Relaxed structures from a DFT study of Zn in place of Ga at the 180° domain wall on (21-30) in wurtzite GaN

They can include metastable forms and reference structures, such as a clean host or a free molecule. Learned potentials proposed many of the starting structures, and made any amorphous part.

The defect with the wall at one place (Ga107N108Zn, charge -1), relaxed in r2SCAN+rVV10:
216
Lattice="10.3488 0 0 0 8.4054 0 -0.0001 2.9988 28.1843" pbc="T T T"
N 2.783 0.243 0.395
N 7.957 0.244 0.395
Ga 4.759 0.259 0.395
Ga 9.933 0.26 0.399
N 0.195 2.031 0.748
Ga 2.171 2.012 0.742
N 5.369 2.031 0.745
Ga 7.345 2.014 0.742
N 2.778 5.656 1.443
Ga 4.758 5.661 1.449
N 7.952 5.657 1.444
Ga 9.932 5.662 1.451
Ga 2.149 7.443 1.747
Ga 7.323 7.443 1.747
N 0.209 7.452 1.766
N 5.383 7.452 1.764
Ga 4.734 2.648 2.448
Ga 9.909 2.649 2.449
N 2.792 2.65 2.458
N 7.966 2.651 2.458
N 0.205 4.442 2.806
Ga 2.149 4.447 2.792
N 5.38 4.442 2.805
Ga 7.323 4.448 2.792
N 2.786 8.051 3.491
Ga 4.734 8.055 3.495
N 7.96 8.052 3.491
Ga 9.908 8.055 3.497
N 0.199 1.448 3.843
Ga 2.148 1.444 3.841
N 5.374 1.448 3.842
Ga 7.323 1.444 3.841
N 2.787 5.046 4.532
Ga 4.734 5.046 4.536
N 7.961 5.047 4.532
Ga 9.909 5.047 4.537
N 0.199 6.848 4.877
Ga 2.15 6.849 4.875
N 5.374 6.848 4.877
Ga 7.324 6.849 4.875
N 2.787 2.046 5.574
Ga 4.737 2.045 5.577
N 7.961 2.046 5.575
Ga 9.912 2.046 5.577
N 0.199 3.848 5.918
Ga 2.147 3.848 5.915
N 5.374 3.848 5.919
Ga 7.322 3.848 5.915
N 2.787 7.446 6.609
N 7.961 7.446 6.609
Ga 4.735 7.45 6.611
Ga 9.91 7.45 6.61
N 0.199 0.843 6.96
Ga 2.147 0.839 6.956
N 5.373 0.843 6.96
Ga 7.321 0.84 6.957
N 2.793 4.452 7.646
N 7.967 4.452 7.646
Ga 4.736 4.447 7.66
Ga 9.911 4.447 7.659
N 0.205 6.244 7.991
Ga 2.147 6.245 8.003
N 5.379 6.244 7.993
Ga 7.321 6.246 8.003
N 2.797 1.442 8.687
N 7.971 1.443 8.688
Ga 4.736 1.451 8.706
Ga 9.911 1.452 8.705
N 0.191 3.237 9.006
Ga 2.171 3.233 9.002
N 5.365 3.237 9.008
Ga 7.345 3.234 9.003
N 2.782 6.863 9.704
Ga 4.758 6.881 9.709
N 7.955 6.864 9.705
Ga 9.932 6.882 9.706
Ga 2.171 8.634 10.057
Ga 7.346 8.635 10.057
N 0.196 8.651 10.055
N 5.37 8.651 10.058
N 2.237 3.843 10.839
N 7.411 3.844 10.84
Ga 0.261 3.86 10.853
Ga 5.436 3.86 10.856
Ga 2.849 5.613 11.2
N 4.825 5.632 11.189
Ga 8.024 5.614 11.2
N 10 5.632 11.182
Ga 0.261 9.262 11.909
N 2.241 9.257 11.889
Ga 5.436 9.262 11.911
N 7.415 9.258 11.89
Ga 2.868 2.638 12.208
N 4.808 2.647 12.209
Ga 8.043 2.639 12.209
N 9.982 2.647 12.204
Ga 0.282 6.249 12.899
Ga 5.457 6.249 12.907
N 2.225 6.252 12.899
N 7.398 6.252 12.901
N 9.984 8.04 13.245
Ga 2.866 8.047 13.253
N 4.81 8.042 13.252
Ga 8.041 8.048 13.253
N 2.226 3.246 13.936
N 7.402 3.247 13.938
Ga 0.277 3.251 13.956
Ga 5.455 3.25 13.957
Ga 2.861 5.045 14.301
N 4.811 5.049 14.284
Ga 8.044 5.047 14.301
N 9.989 5.053 14.269
Ga 0.277 8.642 14.995
N 2.226 8.645 14.979
Ga 5.452 8.647 14.997
N 7.398 8.647 14.979
Ga 2.857 2.044 15.335
N 4.809 2.042 15.323
Ga 8.04 2.044 15.336
N 9.987 2.032 15.312
Ga 0.267 5.637 16.036
N 2.223 5.647 16.018
Ga 5.449 5.647 16.029
N 7.391 5.651 16.016
Ga 2.854 7.445 16.38
N 4.805 7.448 16.369
Ga 8.038 7.446 16.377
N 9.985 7.448 16.366
N 2.222 2.644 17.057
Ga 5.448 2.644 17.068
N 7.39 2.638 17.06
Ga 0.266 2.662 17.066
N 9.959 4.426 17.341
Ga 2.857 4.449 17.425
N 4.817 4.443 17.4
Ga 8.048 4.444 17.412
Ga 0.264 8.044 18.121
N 2.22 8.049 18.104
N 7.389 8.049 18.099
Ga 5.447 8.05 18.109
N 4.802 9.85 18.45
N 9.985 9.86 18.443
Ga 2.849 9.85 18.452
Ga 8.04 9.847 18.45
Zn 0.276 5.043 19.144
N 2.292 5.044 19.143
Ga 5.442 5.045 19.144
N 7.39 5.043 19.143
Ga 2.855 6.832 19.487
Ga 8.048 6.845 19.49
N 4.816 6.854 19.494
N 9.958 6.909 19.504
N 2.219 10.446 20.188
Ga 5.447 10.447 20.184
N 7.39 10.44 20.184
Ga 0.261 10.458 20.188
N 4.816 3.838 20.538
Ga 8.049 3.841 20.526
Ga 2.856 3.851 20.516
N 9.959 3.8 20.583
Ga 0.266 7.44 21.209
N 2.222 7.446 21.228
Ga 5.447 7.447 21.222
N 7.39 7.446 21.233
Ga 2.854 9.246 21.564
N 4.805 9.247 21.578
Ga 8.043 9.244 21.564
N 9.987 9.242 21.591
Ga 0.267 4.433 22.249
N 2.223 4.441 22.268
Ga 5.449 4.442 22.259
N 7.391 4.445 22.272
Ga 2.856 6.242 22.6
N 4.807 6.243 22.615
Ga 8.04 6.243 22.602
N 9.986 6.24 22.619
N 2.224 9.848 23.313
Ga 5.449 9.848 23.301
N 7.399 9.849 23.31
Ga 0.271 9.851 23.304
Ga 2.863 3.245 23.638
Ga 8.045 3.246 23.638
N 4.811 3.244 23.658
N 9.989 3.245 23.675
Ga 0.276 6.845 24.334
N 2.226 6.843 24.349
Ga 5.452 6.846 24.334
N 7.401 6.844 24.349
Ga 2.867 8.641 24.679
N 4.815 8.645 24.698
Ga 8.043 8.643 24.679
N 9.99 8.644 24.703
Ga 0.28 3.845 25.39
N 2.224 3.85 25.387
Ga 5.454 3.843 25.383
N 7.397 3.85 25.386
Ga 2.869 5.643 25.728
N 4.812 5.641 25.733
Ga 8.044 5.643 25.728
N 9.986 5.642 25.737
N 2.222 9.245 26.427
N 7.396 9.246 26.427
Ga 0.281 9.254 26.43
Ga 5.457 9.254 26.428
Ga 2.849 11.035 26.726
N 4.829 11.04 26.747
Ga 8.025 11.037 26.727
N 10.004 11.04 26.754
Ga 0.262 6.28 27.436
N 2.238 6.26 27.446
Ga 5.436 6.279 27.434
N 7.412 6.261 27.445
Ga 2.849 8.032 27.78
N 4.825 8.049 27.796
Ga 8.024 8.033 27.78
N 9.999 8.049 27.799

The defect with the wall at one place (Ga107N108Zn, charge -1), relaxed in r2SCAN+rVV10:
216
Lattice="10.3488 0 0 0 8.4054 0 -0.0001 2.9988 28.1843" pbc="T T T"
N 2.777 0.244 0.389
N 7.951 0.243 0.388
Ga 4.752 0.259 0.405
Ga 9.927 0.259 0.402
N 0.188 2.031 0.731
Ga 2.164 2.014 0.749
N 5.363 2.031 0.738
Ga 7.339 2.013 0.749
N 2.773 5.657 1.439
N 7.947 5.656 1.438
Ga 4.752 5.661 1.46
Ga 9.927 5.661 1.458
Ga 2.145 7.444 1.758
Ga 7.321 7.443 1.757
N 0.206 7.451 1.754
N 5.38 7.451 1.758
Ga 9.906 2.648 2.449
N 2.791 2.651 2.45
N 7.963 2.651 2.448
Ga 4.732 2.648 2.456
N 0.204 4.439 2.795
Ga 2.147 4.447 2.803
N 5.379 4.441 2.8
Ga 7.323 4.447 2.802
N 2.787 8.052 3.488
Ga 4.733 8.055 3.506
N 7.963 8.051 3.485
Ga 9.912 8.056 3.505
N 5.378 1.448 3.833
Ga 7.327 1.445 3.85
N 0.199 1.452 3.818
Ga 2.145 1.446 3.85
N 2.79 5.046 4.528
Ga 4.737 5.046 4.546
N 7.963 5.045 4.528
Ga 9.912 5.042 4.543
N 0.202 6.837 4.862
Ga 2.149 6.849 4.886
N 5.38 6.847 4.872
Ga 7.332 6.849 4.885
Ga 4.74 2.046 5.578
N 7.966 2.046 5.567
Ga 9.922 2.037 5.585
N 2.797 2.051 5.565
N 0.204 3.847 5.915
Ga 2.151 3.846 5.927
N 5.383 3.847 5.918
Ga 7.335 3.845 5.929
N 2.799 7.443 6.609
Ga 4.741 7.449 6.617
N 7.966 7.449 6.606
Ga 9.923 7.466 6.615
N 0.231 0.826 6.89
N 5.372 0.842 6.949
Ga 2.142 0.843 6.961
Ga 7.332 0.849 6.975
N 2.8 4.448 7.648
Ga 4.742 4.449 7.658
N 7.969 4.448 7.653
Ga 9.925 4.444 7.671
Ga 2.149 6.246 8
N 5.387 6.25 7.999
Ga 7.34 6.249 8.001
N 0.204 6.259 7.992
N 2.799 1.443 8.693
Ga 4.747 1.444 8.694
N 7.897 1.444 8.693
Zn 9.913 1.442 8.692
Ga 2.142 3.244 9.039
Ga 7.333 3.232 9.036
N 5.372 3.254 9.043
N 0.231 3.308 9.053
N 2.799 6.839 9.733
Ga 4.742 6.846 9.733
N 7.97 6.845 9.737
Ga 9.928 6.857 9.738
N 0.23 8.605 10.132
Ga 2.14 8.645 10.076
N 5.372 8.642 10.088
Ga 7.333 8.655 10.065
N 2.799 3.845 10.783
Ga 4.741 3.846 10.771
N 7.966 3.845 10.778
Ga 9.923 3.839 10.758
N 0.201 5.641 11.14
Ga 2.145 5.643 11.114
N 5.383 5.646 11.127
Ga 7.335 5.645 11.114
N 2.797 9.25 11.821
Ga 4.74 9.247 11.809
N 7.966 9.246 11.818
Ga 9.922 9.238 11.798
N 0.202 2.639 12.169
Ga 2.149 2.642 12.152
N 5.382 2.643 12.165
Ga 7.333 2.641 12.15
N 2.789 6.248 12.86
Ga 4.739 6.247 12.85
N 7.964 6.247 12.863
Ga 9.917 6.25 12.854
N 0.199 8.049 13.225
N 5.377 8.048 13.207
Ga 7.325 8.049 13.188
Ga 2.143 8.05 13.188
N 2.787 3.243 13.899
Ga 4.736 3.245 13.884
N 7.962 3.242 13.899
Ga 9.912 3.244 13.883
Ga 2.144 5.042 14.229
N 5.373 5.044 14.248
Ga 7.321 5.041 14.229
N 0.198 5.043 14.253
Ga 4.734 8.648 14.932
Ga 9.908 8.649 14.939
N 2.791 8.654 14.935
N 7.964 8.654 14.937
N 0.202 2.041 15.287
Ga 2.143 2.042 15.278
N 5.376 2.04 15.282
Ga 7.319 2.042 15.278
N 2.792 5.646 15.977
N 7.966 5.644 15.977
Ga 4.731 5.653 15.978
Ga 9.906 5.653 15.98
N 0.183 7.439 16.303
Ga 2.163 7.436 16.276
N 5.359 7.439 16.297
Ga 7.338 7.435 16.276
N 2.776 2.66 16.995
Ga 4.751 2.678 16.984
N 7.949 2.66 16.995
Ga 9.926 2.679 16.986
N 0.188 4.448 17.349
Ga 2.163 4.432 17.33
N 5.363 4.448 17.346
Ga 7.338 4.431 17.33
N 2.231 8.047 18.129
N 7.404 8.046 18.129
Ga 0.255 8.063 18.132
Ga 5.429 8.063 18.129
Ga 2.842 9.817 18.476
N 4.819 9.834 18.48
Ga 8.016 9.816 18.476
N 9.992 9.834 18.482
Ga 0.256 5.06 19.185
N 2.236 5.055 19.178
Ga 5.43 5.059 19.183
N 7.41 5.054 19.177
Ga 2.865 6.841 19.481
N 4.804 6.85 19.498
Ga 8.039 6.841 19.481
N 9.978 6.85 19.5
Ga 0.279 10.452 20.183
N 2.221 10.454 20.192
Ga 5.453 10.452 20.182
N 7.396 10.454 20.192
Ga 2.864 3.846 20.526
N 4.808 3.84 20.539
Ga 8.039 3.846 20.526
N 9.982 3.84 20.54
N 2.227 7.45 21.225
N 7.401 7.45 21.225
Ga 0.279 7.453 21.23
Ga 5.454 7.453 21.229
Ga 2.865 9.248 21.575
Ga 8.039 9.248 21.575
N 4.814 9.252 21.576
N 9.988 9.252 21.576
Ga 0.279 4.445 22.27
N 2.227 4.445 22.266
Ga 5.453 4.444 22.27
N 7.401 4.444 22.266
Ga 2.863 6.247 22.609
N 4.814 6.246 22.61
Ga 8.037 6.247 22.608
N 9.988 6.246 22.61
Ga 0.276 9.849 23.311
N 2.227 9.85 23.308
Ga 5.45 9.849 23.311
N 7.401 9.85 23.308
Ga 2.866 3.246 23.649
Ga 8.04 3.246 23.649
N 4.814 3.246 23.653
N 9.988 3.246 23.652
Ga 0.278 6.848 24.344
N 2.227 6.844 24.343
Ga 5.452 6.848 24.345
N 7.401 6.844 24.342
Ga 2.867 8.643 24.69
N 4.814 8.646 24.694
Ga 8.041 8.643 24.69
N 9.989 8.646 24.693
Ga 0.277 3.845 25.392
Ga 5.452 3.845 25.393
N 2.221 3.851 25.38
N 7.395 3.85 25.379
Ga 2.866 5.644 25.737
N 4.809 5.642 25.726
Ga 8.04 5.644 25.736
N 9.983 5.642 25.724
N 2.217 9.246 26.422
N 7.391 9.245 26.421
Ga 0.277 9.255 26.438
Ga 5.452 9.255 26.439
Ga 2.843 11.037 26.736
N 4.823 11.041 26.741
Ga 8.017 11.036 26.735
N 9.996 11.04 26.739
Ga 0.256 6.28 27.44
N 2.232 6.263 27.438
Ga 5.429 6.279 27.443
N 7.405 6.261 27.438
Ga 2.842 8.033 27.791
N 4.818 8.049 27.791
Ga 8.016 8.032 27.79
N 9.991 8.049 27.789

The defect with the wall at one place (Ga107N108Zn, charge -1), relaxed in r2SCAN+rVV10:
216
Lattice="10.3488 0 0 0 8.4054 0 -0.0001 2.9988 28.1843" pbc="T T T"
N 2.78 0.243 0.389
N 7.954 0.243 0.389
Ga 4.756 0.26 0.398
Ga 9.93 0.26 0.398
N 0.192 2.031 0.741
Ga 2.168 2.013 0.745
N 5.366 2.031 0.741
Ga 7.342 2.013 0.745
N 2.774 5.657 1.438
N 7.948 5.657 1.439
Ga 4.754 5.661 1.452
Ga 9.929 5.662 1.452
Ga 2.146 7.443 1.749
Ga 7.32 7.443 1.749
N 0.206 7.452 1.758
N 5.381 7.452 1.759
Ga 4.732 2.649 2.451
Ga 9.906 2.649 2.451
N 2.789 2.65 2.453
N 7.964 2.65 2.454
N 0.203 4.442 2.798
Ga 2.146 4.448 2.794
N 5.377 4.442 2.8
Ga 7.321 4.448 2.795
N 2.784 8.051 3.485
Ga 4.732 8.055 3.499
N 7.958 8.052 3.486
Ga 9.906 8.055 3.498
N 0.198 1.448 3.835
Ga 2.146 1.444 3.843
N 5.372 1.448 3.837
Ga 7.321 1.444 3.844
N 2.785 5.047 4.526
Ga 4.733 5.046 4.539
N 7.959 5.047 4.527
Ga 9.907 5.047 4.536
N 0.198 6.848 4.87
Ga 2.148 6.849 4.877
N 5.372 6.848 4.872
Ga 7.323 6.849 4.878
N 2.786 2.046 5.569
Ga 4.736 2.045 5.58
N 7.96 2.046 5.571
Ga 9.911 2.045 5.579
N 0.199 3.848 5.907
Ga 2.146 3.848 5.917
N 5.373 3.847 5.913
Ga 7.321 3.848 5.918
N 2.786 7.446 6.604
Ga 4.735 7.45 6.615
N 7.96 7.447 6.605
Ga 9.91 7.451 6.613
N 0.198 0.843 6.953
Ga 2.145 0.84 6.96
N 5.374 0.842 6.956
Ga 7.322 0.84 6.963
N 2.794 4.452 7.639
N 7.966 4.452 7.642
Ga 4.736 4.446 7.661
Ga 9.911 4.445 7.656
N 0.204 6.241 7.983
Ga 2.146 6.244 8.004
N 5.379 6.243 7.99
Ga 7.322 6.246 8.007
N 2.797 1.442 8.683
N 7.972 1.444 8.688
Ga 4.735 1.451 8.708
Ga 9.914 1.453 8.711
N 0.197 3.24 8.989
Ga 2.17 3.234 9.003
N 5.364 3.237 9.003
Ga 7.346 3.235 9.008
N 2.782 6.861 9.701
Ga 4.755 6.878 9.712
N 7.957 6.864 9.703
Ga 9.936 6.877 9.71
N 0.203 8.641 10.043
Ga 2.17 8.633 10.058
N 5.369 8.648 10.053
Ga 7.347 8.634 10.063
N 2.237 3.842 10.834
N 7.398 3.851 10.838
Ga 0.255 3.851 10.859
Ga 5.432 3.862 10.856
Ga 2.838 5.611 11.203
N 4.816 5.633 11.192
Ga 8.027 5.612 11.203
N 10 5.633 11.186
Ga 0.255 9.278 11.903
N 2.242 9.257 11.885
Ga 5.43 9.261 11.909
N 7.4 9.253 11.895
N 9.952 2.626 12.137
Ga 2.864 2.642 12.216
N 4.812 2.645 12.202
Ga 8.051 2.637 12.202
Ga 0.271 6.246 12.917
N 2.22 6.252 12.905
Ga 5.454 6.252 12.905
N 7.39 6.253 12.9
Ga 2.854 8.048 13.248
Ga 8.045 8.046 13.247
N 9.984 8.054 13.246
N 4.8 8.043 13.256
Zn 0.281 3.247 13.945
N 2.295 3.244 13.939
Ga 5.448 3.249 13.95
N 7.393 3.244 13.942
Ga 2.859 5.029 14.288
Ga 8.052 5.043 14.292
N 4.819 5.056 14.293
N 9.961 5.11 14.302
N 2.221 8.644 14.988
Ga 5.452 8.645 14.989
N 7.393 8.637 14.985
Ga 0.265 8.656 14.993
N 4.818 2.037 15.337
Ga 8.049 2.04 15.325
Ga 2.856 2.05 15.313
N 9.961 2 15.38
Ga 0.268 5.639 16.007
N 2.224 5.645 16.027
Ga 5.449 5.646 16.022
N 7.391 5.645 16.033
Ga 2.855 7.445 16.364
N 4.806 7.446 16.378
Ga 8.044 7.443 16.365
N 9.988 7.44 16.391
Ga 0.267 2.632 17.048
N 2.223 2.64 17.068
Ga 5.45 2.642 17.06
N 7.392 2.644 17.072
Ga 2.856 4.441 17.4
N 4.807 4.443 17.415
Ga 8.04 4.442 17.402
N 9.986 4.439 17.418
Ga 0.273 8.05 18.102
N 2.224 8.047 18.111
Ga 5.451 8.047 18.099
N 7.399 8.048 18.109
Ga 2.86 9.849 18.443
Ga 8.042 9.85 18.443
N 4.811 9.847 18.458
N 9.988 9.847 18.475
Ga 0.275 5.043 19.134
N 2.226 5.045 19.148
Ga 5.451 5.044 19.135
N 7.4 5.045 19.149
Ga 2.863 6.846 19.484
N 4.814 6.845 19.496
Ga 8.04 6.846 19.484
N 9.988 6.844 19.501
Ga 0.278 10.449 20.186
N 2.228 10.448 20.192
Ga 5.452 10.448 20.179
N 7.401 10.448 20.191
Ga 2.865 3.845 20.523
N 4.815 3.844 20.534
Ga 8.041 3.844 20.523
N 9.989 3.846 20.538
Ga 0.278 7.447 21.221
N 2.229 7.447 21.229
Ga 5.454 7.446 21.219
N 7.403 7.447 21.228
Ga 2.867 9.248 21.567
N 4.816 9.247 21.577
Ga 8.042 9.248 21.566
N 9.991 9.247 21.583
Ga 0.28 4.445 22.26
N 2.229 4.445 22.267
Ga 5.454 4.444 22.258
N 7.403 4.445 22.267
Ga 2.867 6.246 22.606
N 4.817 6.245 22.614
Ga 8.042 6.246 22.606
N 9.991 6.245 22.617
Ga 0.279 9.848 23.307
N 2.23 9.848 23.31
Ga 5.454 9.848 23.303
N 7.404 9.848 23.31
Ga 2.87 3.245 23.642
Ga 8.044 3.245 23.642
N 4.817 3.245 23.652
N 9.992 3.246 23.654
Ga 0.281 6.848 24.34
N 2.23 6.844 24.346
Ga 5.456 6.847 24.339
N 7.404 6.844 24.346
Ga 2.871 8.642 24.684
N 4.818 8.646 24.696
Ga 8.045 8.643 24.684
N 9.992 8.646 24.698
Ga 0.281 3.845 25.386
N 2.225 3.85 25.38
Ga 5.456 3.844 25.385
N 7.399 3.85 25.38
Ga 2.87 5.643 25.732
N 4.813 5.641 25.729
Ga 8.045 5.643 25.732
N 9.987 5.641 25.73
N 2.221 9.246 26.423
N 7.395 9.246 26.423
Ga 0.282 9.255 26.434
Ga 5.456 9.255 26.432
Ga 2.848 11.036 26.729
N 4.828 11.041 26.742
Ga 8.022 11.036 26.729
N 10.002 11.041 26.743
Ga 0.259 6.279 27.438
N 2.236 6.261 27.441
Ga 5.434 6.279 27.438
N 7.41 6.26 27.441
Ga 2.847 8.032 27.784
N 4.822 8.049 27.792
Ga 8.021 8.032 27.784
N 9.996 8.049 27.792

The defect with the wall at one place (Ga107N108Zn, charge -1), relaxed in r2SCAN+rVV10:
216
Lattice="10.3488 0 0 0 8.4054 0 -0.0001 2.9988 28.1843" pbc="T T T"
N 2.779 0.243 0.389
N 7.953 0.243 0.39
Ga 4.754 0.26 0.398
Ga 9.929 0.26 0.398
N 0.19 2.032 0.74
Ga 2.167 2.013 0.744
N 5.365 2.032 0.74
Ga 7.341 2.013 0.744
N 2.773 5.656 1.438
N 7.947 5.657 1.438
Ga 4.753 5.662 1.452
Ga 9.927 5.662 1.452
Ga 2.144 7.443 1.749
Ga 7.319 7.443 1.749
N 0.205 7.452 1.758
N 5.379 7.452 1.759
Ga 4.73 2.649 2.45
Ga 9.904 2.65 2.449
N 2.788 2.651 2.452
N 7.962 2.651 2.452
N 0.201 4.443 2.799
Ga 2.144 4.448 2.795
N 5.375 4.442 2.801
Ga 7.319 4.448 2.795
N 2.782 8.051 3.486
Ga 4.729 8.055 3.499
N 7.956 8.051 3.486
Ga 9.904 8.055 3.498
N 0.195 1.448 3.833
Ga 2.144 1.444 3.841
N 5.37 1.448 3.834
Ga 7.318 1.445 3.841
N 2.782 5.047 4.527
Ga 4.73 5.048 4.539
N 7.956 5.048 4.527
Ga 9.904 5.048 4.537
N 0.195 6.849 4.872
Ga 2.146 6.849 4.878
N 5.37 6.849 4.873
Ga 7.32 6.85 4.879
N 2.783 2.046 5.565
Ga 4.732 2.045 5.575
N 7.957 2.047 5.566
Ga 9.907 2.045 5.574
N 0.196 3.846 5.907
Ga 2.145 3.847 5.921
N 5.37 3.846 5.913
Ga 7.319 3.848 5.921
N 2.783 7.448 6.607
Ga 4.734 7.449 6.619
N 7.957 7.45 6.607
Ga 9.909 7.449 6.618
N 0.195 0.846 6.949
Ga 2.142 0.845 6.957
N 5.371 0.846 6.952
Ga 7.32 0.846 6.96
N 2.785 4.444 7.644
N 7.957 4.446 7.643
Ga 9.906 4.447 7.649
Ga 4.732 4.448 7.655
N 0.196 6.244 7.989
Ga 2.142 6.242 7.998
N 5.371 6.247 7.994
Ga 7.319 6.244 8
N 2.791 1.449 8.679
Ga 4.733 1.445 8.701
Ga 9.911 1.444 8.703
N 7.965 1.452 8.683
N 0.203 3.244 9.014
Ga 2.143 3.243 9.046
N 5.375 3.242 9.027
Ga 7.319 3.247 9.049
N 2.794 6.841 9.723
N 7.968 6.849 9.723
Ga 4.731 6.855 9.747
Ga 9.911 6.851 9.746
N 0.197 8.631 10.032
Ga 2.169 8.633 10.043
N 5.362 8.641 10.043
Ga 7.345 8.639 10.048
N 2.783 3.859 10.741
N 7.941 3.871 10.74
Ga 9.93 3.87 10.748
Ga 4.758 3.878 10.752
N 0.193 5.647 11.091
Ga 2.163 5.627 11.1
Ga 7.341 5.635 11.097
N 5.362 5.652 11.096
N 2.242 9.246 11.873
N 7.4 9.243 11.883
Ga 0.259 9.278 11.889
Ga 5.433 9.265 11.895
N 4.832 2.631 12.224
Ga 8.044 2.608 12.242
N 9.981 2.611 12.169
Ga 2.843 2.615 12.25
N 2.24 6.253 12.93
Ga 5.433 6.264 12.949
N 7.404 6.258 12.93
Ga 0.253 6.254 12.955
Ga 2.858 8.041 13.242
Ga 8.05 8.039 13.241
N 9.985 8.059 13.242
N 4.799 8.053 13.252
Zn 0.286 3.247 13.944
N 2.293 3.245 13.949
Ga 5.453 3.248 13.942
N 7.394 3.246 13.949
Ga 2.862 5.03 14.282
N 4.817 5.048 14.299
Ga 8.054 5.044 14.285
N 9.96 5.101 14.309
N 2.225 8.646 14.984
N 7.397 8.64 14.981
Ga 0.27 8.66 14.992
Ga 5.456 8.651 14.988
Ga 2.861 2.047 15.319
N 4.822 2.04 15.339
Ga 8.054 2.038 15.332
N 9.963 2 15.385
Ga 0.272 5.638 16.013
N 2.227 5.643 16.028
Ga 5.454 5.645 16.027
N 7.394 5.643 16.034
Ga 2.856 7.444 16.36
N 4.809 7.446 16.375
Ga 8.046 7.443 16.361
N 9.991 7.44 16.388
Ga 0.27 2.632 17.051
N 2.226 2.64 17.071
Ga 5.452 2.642 17.061
N 7.394 2.644 17.075
Ga 2.858 4.441 17.401
N 4.809 4.443 17.417
Ga 8.042 4.442 17.403
N 9.989 4.439 17.42
Ga 0.275 8.05 18.101
N 2.227 8.046 18.109
Ga 5.453 8.047 18.097
N 7.401 8.047 18.107
Ga 2.862 9.848 18.444
Ga 8.045 9.849 18.445
N 4.813 9.846 18.459
N 9.99 9.846 18.477
Ga 0.277 5.043 19.136
N 2.227 5.044 19.15
Ga 5.453 5.044 19.137
N 7.402 5.045 19.15
Ga 2.865 6.846 19.483
N 4.815 6.845 19.495
Ga 8.041 6.847 19.483
N 9.99 6.844 19.5
Ga 0.28 10.448 20.187
N 2.23 10.448 20.193
Ga 5.454 10.447 20.18
N 7.402 10.448 20.191
Ga 2.867 3.844 20.524
N 4.816 3.844 20.535
Ga 8.042 3.844 20.524
N 9.991 3.845 20.539
Ga 0.28 7.447 21.22
N 2.23 7.447 21.228
Ga 5.455 7.446 21.218
N 7.404 7.447 21.228
Ga 2.868 9.247 21.567
N 4.817 9.247 21.577
Ga 8.043 9.248 21.567
N 9.992 9.246 21.584
Ga 0.28 4.445 22.261
N 2.23 4.445 22.267
Ga 5.455 4.444 22.259
N 7.404 4.445 22.267
Ga 2.868 6.246 22.606
N 4.817 6.245 22.613
Ga 8.043 6.246 22.605
N 9.992 6.245 22.616
Ga 0.28 9.848 23.308
N 2.231 9.848 23.311
Ga 5.454 9.847 23.304
N 7.405 9.848 23.31
Ga 2.87 3.244 23.642
Ga 8.045 3.244 23.642
N 4.818 3.245 23.653
N 9.992 3.245 23.655
Ga 0.281 6.848 24.34
N 2.23 6.843 24.346
Ga 5.456 6.847 24.339
N 7.405 6.844 24.345
Ga 2.871 8.642 24.684
N 4.818 8.646 24.696
Ga 8.045 8.642 24.684
N 9.992 8.646 24.699
Ga 0.281 3.844 25.387
N 2.225 3.85 25.38
Ga 5.455 3.844 25.386
N 7.399 3.85 25.38
Ga 2.87 5.643 25.731
N 4.813 5.641 25.728
Ga 8.045 5.643 25.731
N 9.987 5.641 25.729
N 2.221 9.246 26.423
N 7.395 9.246 26.423
Ga 0.281 9.255 26.434
Ga 5.456 9.255 26.433
Ga 2.847 11.036 26.729
N 4.827 11.041 26.743
Ga 8.021 11.036 26.729
N 10.002 11.041 26.743
Ga 0.259 6.279 27.438
N 2.235 6.261 27.44
Ga 5.433 6.279 27.437
N 7.41 6.261 27.44
Ga 2.846 8.032 27.784
N 4.821 8.049 27.792
Ga 8.02 8.032 27.784
N 9.995 8.049 27.792
